First-principles data

Ti3TaCo4 (R-3m, #166); r²SCAN; unscreened Drude ħω_p 3.91 eV; ħω of the lowest plasmon 16.38 eV; solar energy absorption of an opaque layer 48 %; T_lum (film thickness 10 nm) 22 %; hyperbolic bandwidth 0.00 eV; mean interband ε″ (800–2500 nm) 21
Mg4Pd15Cu (P4/mmm, #123); r²SCAN; unscreened Drude ħω_p 5.23 eV; minimum unscreened plasma energy over polarizations 5.02 eV; LSPR quality factor −ε′/ε″ (λ = 633 nm) 0.49; solar energy absorption of an opaque layer 31 %; T_lum (film thickness 10 nm) 26 %; hyperbolic bandwidth 0.00 eV
AcCuSb2 (P4/nmm, #129); r²SCAN+rVV10; unscreened Drude ħω_p 4.73 eV; minimum unscreened plasma energy over polarizations 0.94 eV; ħω of the lowest plasmon 13.39 eV; solar energy absorption of an opaque layer 50 %; T_lum (film thickness 10 nm) 35 %; hyperbolic bandwidth 0.99 eV
Sr2Ag2Al3 (C2/m, #12); r²SCAN; unscreened Drude ħω_p 4.27 eV; minimum unscreened plasma energy over polarizations 3.52 eV; ħω of the lowest plasmon 10.47 eV; LSPR quality factor −ε′/ε″ (λ = 633 nm) 0.32; solar energy absorption of an opaque layer 41 %; T_lum (film thickness 10 nm) 28 %
Mg3Pd2Al7 (R-3m, #166); r²SCAN; unscreened Drude ħω_p 5.04 eV; minimum unscreened plasma energy over polarizations 3.54 eV; ħω of the lowest plasmon 15.09 eV; LSPR quality factor −ε′/ε″ (λ = 633 nm) 0.48; solar energy absorption of an opaque layer 26 %; T_lum (film thickness 10 nm) 14 %
Ba4SrB3N6 (Im-3m, #229); r²SCAN; unscreened Drude ħω_p 1.78 eV; ħω of the lowest plasmon 1.25 eV; width of the transparency window above the plasmon 0.57 eV; solar energy absorption of an opaque layer 77 %; T_lum (film thickness 10 nm) 90 %; mean interband ε″ (800–2500 nm) 4.4
NbPd9In2 (P4/mmm, #123); r²SCAN; unscreened Drude ħω_p 3.03 eV; minimum unscreened plasma energy over polarizations 2.23 eV; LSPR quality factor −ε′/ε″ (λ = 633 nm) 0.21; solar energy absorption of an opaque layer 37 %; T_lum (film thickness 10 nm) 14 %; hyperbolic bandwidth 0.00 eV
ZrIn (I4_1/amd, #141); r²SCAN; unscreened Drude ħω_p 2.74 eV; minimum unscreened plasma energy over polarizations 2.52 eV; ħω of the lowest plasmon 14.13 eV; solar energy absorption of an opaque layer 47 %; T_lum (film thickness 10 nm) 26 %; hyperbolic bandwidth 0.00 eV
ZrBe (Cmcm, #63); r²SCAN; unscreened Drude ħω_p 3.75 eV; minimum unscreened plasma energy over polarizations 2.82 eV; ħω of the lowest plasmon 6.88 eV; LSPR quality factor −ε′/ε″ (λ = 633 nm) 0.14; solar energy absorption of an opaque layer 43 %; T_lum (film thickness 10 nm) 33 %
TiAuGa (P6_3/mmc, #194); r²SCAN; unscreened Drude ħω_p 3.03 eV; ħω of the lowest plasmon 13.59 eV; solar energy absorption of an opaque layer 47 %; T_lum (film thickness 10 nm) 22 %; mean interband ε″ (800–2500 nm) 29
Li3Au5 (Cmmm, #65); r²SCAN; unscreened Drude ħω_p 6.12 eV; minimum unscreened plasma energy over polarizations 5.57 eV; LSPR quality factor −ε′/ε″ (λ = 633 nm) 1.7; solar energy absorption of an opaque layer 24 %; T_lum (film thickness 10 nm) 38 %; hyperbolic bandwidth 0.00 eV
Sr2PtAg (P4/mmm, #123); r²SCAN; unscreened Drude ħω_p 4.96 eV; minimum unscreened plasma energy over polarizations 4.91 eV; ħω of the lowest plasmon 9.82 eV; LSPR quality factor −ε′/ε″ (λ = 633 nm) 0.01; solar energy absorption of an opaque layer 45 %; T_lum (film thickness 10 nm) 29 %
VRh3Zn2 (Cmmm, #65); r²SCAN; unscreened Drude ħω_p 2.23 eV; minimum unscreened plasma energy over polarizations 1.93 eV; ħω of the lowest plasmon 13.30 eV; solar energy absorption of an opaque layer 41 %; T_lum (film thickness 10 nm) 11 %; hyperbolic bandwidth 0.00 eV
ScZrPd (P4mm); r²SCAN; unscreened Drude ħω_p 3.87 eV; minimum unscreened plasma energy over polarizations 3.42 eV; ħω of the lowest plasmon 11.89 eV; LSPR quality factor −ε′/ε″ (λ = 633 nm) 0.45; solar energy absorption of an opaque layer 38 %; T_lum (film thickness 10 nm) 31 %
NdAu2In (Fm-3m); r²SCAN; unscreened Drude ħω_p 5.81 eV; ħω of the lowest plasmon 12.06 eV; LSPR quality factor −ε′/ε″ (λ = 633 nm) 1.4; solar energy absorption of an opaque layer 30 %; T_lum (film thickness 10 nm) 40 %; mean interband ε″ (800–2500 nm) 47
Mg4NiBi (Immm); r²SCAN; unscreened Drude ħω_p 3.82 eV; minimum unscreened plasma energy over polarizations 3.19 eV; ħω of the lowest plasmon 12.02 eV; LSPR quality factor −ε′/ε″ (λ = 633 nm) 0.19; solar energy absorption of an opaque layer 38 %; T_lum (film thickness 10 nm) 18 %